First-principles data

r²SCAN run on amorphous InGaZnO4 of low density (5.24 g/cm³), O atom (bonded to 1 In and 3 Zn; 3.14 Å from the defect) at an O vacancy holding one H (charge +1; as H on metal; the missing O was bonded to 2 In and 2 Zn; nearest metals Zn at 1.7 Å, In at 2.3 Å, Zn at 2.4 Å, In at 2.8 Å and Zn at 4.3 Å) (remark: not checked against measurements; a learned potential made the glass; includes a lasting rearrangement of the glass; without the cell's charged background, about 0.2 eV higher per unit of positive charge; with the core hole its sign may differ) finished: initial-state O 1s binding energy relative to the average for oxygen in the defect-free film = 0.54 eV, defect-induced initial-state shift in the O 1s binding energy of the same atom = -0.25 eV
r²SCAN run on amorphous In-Ga-Zn oxide (In:Ga:Zn = 3:2:1), In atom (bonded to 5 O; to 6 O without the defect; 2.49 Å from the defect) at interstitial H (charge -1; as H on metal; nearest metals Ga at 1.6 Å, In at 2.5 Å, In at 2.7 Å, Ga at 3.2 Å and Ga at 3.3 Å) (remark: not checked against measurements; a learned potential made the glass; usually not the lowest form at this charge; includes a lasting rearrangement of the glass; without the cell's charged background, about 0.2 eV higher per unit of positive charge; with the core hole its sign may differ) finished: initial-state In 1s binding energy relative to the average for indium in the defect-free film = 0.21 eV, defect-induced initial-state shift in the In 1s binding energy of the same atom = 0.21 eV
rev-vdW-DF2 run on Co(CH2CHCH2)(CO)3 adsorbed on Si-terminated CoSi2(111) (remark: this method missed its lab check; an adsorbed state has a lower form, perhaps behind a barrier) finished: E_ad (negative = bound) = -0.56 eV, formation energy (reference phases: Co(s), CH₄(g), H₂O(g), H₂(g)) = 8.49 eV
HSE06 ΔSCF on r²SCAN+rVV10 geometries run on monoclinic HfO₂(001) after amination, with bridge-bonded NH₂ at 3.8 nm⁻² and bridge-bonded OH at 3.8 nm⁻², surface Hf atom (bonded to 6 O and N; 1.6 Å below the surface's top heavy atom; one of 4 alike) (remark: its lab check passed, but had no case like this; the surface is metastable, as it has a lower form; its calibration, in a metal, may not carry over; less sure for a transition metal in a compound) finished: binding energy E_b of the hafnium 4f7/2 level with respect to the vacuum level on a scale anchored to one measured peak = 20.78 eV
r²SCAN run on substitutional lithium on an tantalum site in a-TaN, mean over sites (remark: not checked against measurements; a learned potential made the glass) finished: E_sub (vs. bulk Li and bulk Ta) = 0.12 eV
scalar-relativistic r²SCAN run on N + K system (two neutral atoms in free space), lowest electronic state found, positive if the K end is positive finished: dipole moment with the atoms 0.8 Å apart = -0.11 D, dipole moment with the atoms 0.9 Å apart = 1.22 D, dipole moment with the atoms 1 Å apart = 2.44 D, dipole moment with the atoms 1.1 Å apart = 3.41 D, dipole moment with the atoms 1.2 Å apart = 4.12 D, dipole moment with the atoms 1.3 Å apart = 4.64 D
transition-state theory on optB88-vdW//r²SCAN+rVV10 run on bare W(110), bis(ethylcyclopentadienyl)ruthenium adsorbed on a full inhibitor layer of ethanol (bound by EtOH → C2H5O* + ½ H2; 6.7 per nm²), 1.48 nm² cell (remark: not checked against measurements; with estimated vibrations) finished: activation energy of non-dissociative desorption at 250 °C (Arrhenius) = 0.72 eV, log10 of the molecular desorption rate constant in s⁻¹ at 150 °C = 9.7, log10 of the molecular desorption rate constant in s⁻¹ at 250 °C = 11.3, log10 of the molecular desorption rate constant in s⁻¹ at 350 °C = 12.4
r²SCAN + a Boltzmann size-effect model run on NiAs-type CuSn, (11-20) top surface, current in that plane and perpendicular to [0001], single crystal with fully diffuse surfaces (remark: not checked against measurements; its bulk resistivity comes from a calculation that missed its lab check) finished: ρ(295 K) of a square wire, w = h = 5 nm = 23.7 micro-ohm cm, ρ(295 K) of a square wire, w = h = 10 nm = 14.5 micro-ohm cm, ρ(295 K) of a square wire, w = h = 20 nm = 9.86 micro-ohm cm
ωB97M-V//ωB97X-D3(BJ) run on gaseous WBr2, name: tungsten dibromide finished: energy change of the cation on relaxation from the neutral geometry = -0.23 eV
r²SCAN run on disilicon dinitride oxide (Si₂N₂O) (Cmc2₁), carbon atom occupying a nitrogen lattice site, charge -1, C1 symmetry, atom: the defect's C, with 3 Si as neighbours finished: maximum eigenvalue of the atom's 3×3 on-site Hessian block (all other atoms frozen) = 47.4 eV/Å², self-force constant along the middle principal axis with the rest of the lattice frozen = 44.4 eV/Å², self-force constant along the softest principal axis with the rest of the lattice frozen = 7.52 eV/Å²
scalar-relativistic r²SCAN run on S + Zn system (two neutral atoms in free space), lowest electronic state found finished: HOMO eigenvalue at an interatomic distance of 0.5 Å = -3.45 eV, HOMO eigenvalue at an interatomic distance of 0.6 Å = -6.62 eV, HOMO eigenvalue at an interatomic distance of 0.7 Å = -6.88 eV, HOMO eigenvalue at an interatomic distance of 0.8 Å = -7.16 eV, HOMO eigenvalue at an interatomic distance of 0.9 Å = -7.39 eV, HOMO eigenvalue at an interatomic distance of 1 Å = -7.56 eV
B2GP-PLYP-D3(BJ)//ωB97X-D3(BJ) run on gas-phase dissociative ionization e⁻ + GeMe(OH)2 → Ge(OH)2 + CH3⁺ + 2 e⁻ (remark: not checked against measurements) finished: thermochemical threshold at 0 K = 10.73 eV